Calculated properties

With PBE, we obtain for the Σ5(210) grain boundary in molybdenum with co-segregated boron and hydrogen a grain-boundary energy γ_GB of -1.32 J m-2, a grain boundary embrittling potency of -0.237 eV per solute and a grain boundary expansion of 0.563 angstrom.
Calculations on the Σ5(210) grain boundary in aluminum with co-segregated copper and scandium with PBE yield a grain-boundary energy γ_GB of 0.022 J m-2, an average segregation energy of -0.565 eV per solute and a grain boundary expansion of 1.19 angstrom.
Calculations on the Σ5(210) grain boundary in aluminum with co-segregated copper and sodium with PBE yield a grain-boundary energy γ_GB of -0.053 J m-2, a W_sep of 1.35 J m-2 and an average segregation energy of -0.651 eV per solute.
With PBE, we obtain for the Σ5(310) grain boundary in copper with segregated molybdenum a grain-boundary energy γ_GB of 0.329 J m-2, an average segregation energy of -0.727 eV per solute, a grain boundary embrittling potency of -0.583 eV per solute and a ΔE_seg of the most weakly bound solute of -0.727 eV.
Calculations on the Σ5(310) grain boundary in tantalum with co-segregated beryllium and silicon with GGA-PBE yield a grain-boundary energy γ_GB of -0.729 J m-2, a grain boundary embrittling potency of -1.02 eV per solute, a ΔE_seg of the most weakly bound solute of -2.31 eV and a grain boundary expansion of 0.678 angstrom.
Calculations on the Σ5(310) grain boundary in copper with segregated niobium with GGA-PBE yield a grain-boundary energy γ_GB of -0.202 J m-2, an average segregation energy of -1.40 eV per solute, a grain boundary embrittling potency of -0.862 eV per solute and a ΔE_seg of the most weakly bound solute of -1.40 eV.
Calculations on Zr Σ7(21-30) with Be and Ni with GGA-PBE yield a grain-boundary energy γ_GB of -0.366 J m-2, an average segregation energy of -1.29 eV per solute, a ΔE_seg of the most weakly bound solute of -1.17 eV and a grain boundary expansion of 0.541 angstrom.
Calculations on the ruthenium Σ7(21-30) grain boundary co-doped with boron and phosphorus with GGA-PBE yield a grain-boundary energy γ_GB of -0.285 J m-2, a grain boundary embrittling potency of 0.454 eV per solute, a ΔE_seg of the most weakly bound solute of -1.53 eV and a grain boundary expansion of 0.741 angstrom.